CaYRhAg (P4mm) / r2SCAN meta-GGA / calculated electronic band gap: 0.00 eV